Calculated properties

- pristine AlN (10-10) facet, surface Al atom (bonded to 3 N, and to N of the adsorbate; level with the adsorbate-free surface's top heavy atom) beside reacted SiH3(NiPr2) (split into C6H16NSi (on Al and N) and H (on Al)), surface coverage 1.08 nm⁻²: r2SCAN+rVV10 (remark: other products may be lower) minimum Al–N bond length 1.79 Å, largest bond length d(Al–N) 1.89 Å, Al(surface)-N(adsorbate) bond distance 2.09 Å